Computed values

- ordered Ge0.3Si0.7 (space group Imm2): GFN1-xTB (tight binding) frequency of the lowest Γ-point optical mode (negative values denote imaginary frequencies) 74.40 1/cm
- Ni5Mg4Ga (space group P4/m): PET-OMat-S (machine-learned potential) frequency of the lowest Γ-point optical mode (negative values denote imaginary frequencies) 87.35 1/cm
- TiNbAlC (space group P-6m2): PBEsol frequency of the lowest Γ-point optical mode (negative values denote imaginary frequencies) 89.87 1/cm
- Sr2TiSnO6 (space group P4/mmm), at 6 GPa: PBEsol frequency of the lowest Γ-point optical mode (negative values denote imaginary frequencies) -141.7 1/cm
- lanthanum gallate (space group Pm-3m), at a pressure of 6 GPa: PBEsol frequency of the lowest Γ-point optical mode (negative values denote imaginary frequencies) 98.58 1/cm
- ordered In0.5Ga0.5N (space group P-4m2), +4.5% uniaxial strain parallel to [001]: SevenNet-l3i5 (machine-learned potential) frequency of the lowest Γ-point optical mode (negative values denote imaginary frequencies) 140.7 1/cm
- ruthenium diselenide (space group Pnnm): PBE frequency of the lowest Γ-point optical mode (negative values denote imaginary frequencies) 122.9 1/cm
- ScYN2 (space group I41/amd): PET-OMAD-S (machine-learned potential) frequency of the lowest Γ-point optical mode (negative values denote imaginary frequencies) 105.6 1/cm
- InGaCdO4 (space group R3m), lattice parameters set to InGaZnO4 values: PBE frequency of the lowest Γ-point optical mode (negative values denote imaginary frequencies) 53.69 1/cm
- Pb2ZrFeO6 (space group Fm-3m): PET-OMat-S (machine-learned potential) frequency of the lowest Γ-point optical mode (negative values denote imaginary frequencies) -135.5 1/cm
- β-Ge3N4 (space group P63/m), +1.6% uniaxial strain along [0001]: PBE frequency of the lowest Γ-point optical mode (negative values denote imaginary frequencies) 104.7 1/cm, mean high-frequency relative permittivity 5.330
- sodium stannate (space group Cmcm): MACE-MPA-0 (machine-learned potential) frequency of the lowest Γ-point optical mode (negative values denote imaginary frequencies) 96.15 1/cm